Formula	Space group	Case	Functional	Remark	Result
silicon vacancy on the rhodium/silicon-terminated (100) face of B20-type RhSi	-	unreconstructed, termination with the lowest surface energy	r2SCAN + transition-state theory with r2SCAN vibrations	this method missed its lab check on pure metals' adatoms	log10 D_fast (defect diffusivity in cm²/s along the faster of two orthogonal surface axes, 300 °C) -12.7; base-10 logarithm of the surface mass diffusivity δD in cm³/s for the stoichiometric crystal at 100 °C, along the faster of two orthogonal in-plane directions -35.8; base-10 logarithm of the surface mass diffusivity δD in cm³/s for the stoichiometric crystal at 300 °C, along the faster of two orthogonal in-plane directions -26.8; base-10 logarithm of the surface mass diffusivity δD in cm³/s for the stoichiometric crystal at 400 °C, along the faster of two orthogonal in-plane directions -24.3
reaction Ru(cod)(CO)3(g) + 1/9 (CH3)3CNH2(g) → Ru(s) + 59/18 CH3CCH(g) + 3/2 CO2(g) + 1/9 HCN(g)	-	cod: 1,5-cyclooctadiene	ωB97M(2) with measured sublimation enthalpies	the same calculation in ωB97M-V missed its lab check	ΔH_rxn(298 K) 4.92 eV
TlCu2S2	I4/mmm	r2SCAN structure	r2SCAN + Boltzmann transport with a constant mean free path	not checked against measurements	three-axis average of the transverse orbital MR at a field-mean free path product of 100 T nm 0.88 %; three-axis average of the transverse orbital MR at a field-mean free path product of 1000 T nm 36 %; orbital Δρ∥/ρ0 averaged over three axes at Bℓ = 100 T·nm 0.46 %; orbital Δρ∥/ρ0 averaged over three axes at Bℓ = 1000 T·nm 17 %
Al3Sc	Pm-3m	F migration by the interstitial mechanism	r²SCAN	not checked against measurements	activation barrier for 3D migration neglecting zero-point vibrational energy 0.60 eV; Em (3D diffusion, with ZPE) 0.60 eV
amorphous SiO2 surface bearing 4.1 OH groups per nm²	-	reaction O-H* + Ru(tmm)(CO)3 → O-Ru(CO)3(tmm·H)* (Ru(tmm)(CO)3 = tricarbonyl(trimethylenemethane)ruthenium) at a full inhibitor layer of 1,2,4-triazole (bound by triazole + OH* → C2H2N3* + H2O; 3.4 per nm²), less one molecule per cell,, in-plane cell area 1.45 nm²	HSE06-D3(BJ)//r2SCAN+rVV10	not checked against measurements; one patch of a glass that a learned potential made; the slab has a lower form	ΔE‡ relative to the separated reactants 0.97 eV; ETS − EIS, with the adsorbed state as initial state (IS) 1.67 eV; inhibitor-induced shift in transition-state energy (inhibited minus uninhibited surface, each at its best site) 0.85 eV; reaction energy with the products still adsorbed, referenced to the separated reactants -0.25 eV
orthorhombic Hf1 O2	Pca21	point defect Er_Hf	DD-RSH-CAM	a further charge may be stable; this method missed its lab check	maximum stable charge state, q_max 1 e; minimum stable charge state -1 e
tetragonal Ag1 Sb2 Y1	P4/nmm	after r2SCAN structural relaxation	r2SCAN + Boltzmann transport with a constant mean free path	not checked against measurements	three-axis average of the transverse orbital MR at a field-mean free path product of 100 T nm 3.8 %; three-axis average of the transverse orbital MR at a field-mean free path product of 1000 T nm 100 %; orbital Δρ∥/ρ0 averaged over three axes at Bℓ = 100 T·nm 2.4 %; orbital Δρ∥/ρ0 averaged over three axes at Bℓ = 1000 T·nm 33 %
bare RuAl(110)	-	C atom (in C8H12Pt; bonded to 3 H and C) of reacted Pt(MeCp)Me3 (split into C8H12Pt (on Al and Ru), CH3 (on Al and Ru) and H (on Ru)), coverage 1.00 per nm²	PBEsol ΔSCF on r2SCAN+rVV10 geometries	its lab check passed, but had no case like this; other products may be lower	C 1s core-electron binding energy (CEBE) from EF on a scale anchored to one measured line 284.50 eV